r2SCAN, from the optical spectrum predicts that Pt3Te22 in Cm, monoclinic (wavelength: 633, thickness: 10) has a plasma energy of the free electrons of 6.84 eV. r2SCAN+rVV10, from the optical spectrum predicts that K2Cu3Se3 in Cmc21 has a plasma energy of the free electrons of 2.58 eV. r2SCAN+rVV10, from the optical spectrum gives NaInBi in P4/nmm, tetragonal a plasma energy of the free electrons of 4.56 eV. r2SCAN, from the optical spectrum gives NaLi2Ti4O8 in P-4m2 (wavelength: 555, thickness: 200) a plasma energy of the free electrons of 2.45 eV. r2SCAN, from the optical spectrum gives Ho2Ni3Si5 in Ibam, orthorhombic a plasma energy of the free electrons of 3.38 eV. r2SCAN, from the optical spectrum gives NaCa3Nb4O12 in Pm, monoclinic a plasma energy of the free electrons of 3.86 eV. r2SCAN, from the optical spectrum predicts that Mg4Ti2Ta3N9 in P-3m1, trigonal has a plasma energy of the free electrons of 4.95 eV. r2SCAN, from the optical spectrum gives BaRe2O6 in Pbam, orthorhombic a plasma energy of the free electrons of 3.30 eV. r2SCAN+rVV10, from the optical spectrum predicts that NaThS2 in R-3m, rhombohedral has a plasma energy of the free electrons of 2.84 eV. r2SCAN, from the optical spectrum gives Ni2Ga3Ge in Pnma a plasma energy of the free electrons of 6.91 eV. r2SCAN, from the optical spectrum gives LiHfS2 in Fd-3m, cubic a plasma energy of the free electrons of 3.82 eV. r2SCAN, from the optical spectrum gives tantalum triselenide in Pnma, orthorhombic a plasma energy of the free electrons of 4.83 eV. r2SCAN, from the optical spectrum predicts that LiY2S3 in C2/m, monoclinic has a plasma energy of the free electrons of 3.89 eV. r2SCAN, from the optical spectrum gives CaAuGa in Pnma, orthorhombic a plasma energy of the free electrons of 4.08 eV. r2SCAN, from the optical spectrum predicts that Si7C8P in F-43m has a plasma energy of the free electrons of 4.04 eV. r2SCAN, from the optical spectrum predicts that CaTmS2 in Fd-3m has a plasma energy of the free electrons of 4.63 eV.